K2CdSnI6 (R3) / optB88-vdW / hole conductivity effective mass (directional harmonic mean) 0.751 m_0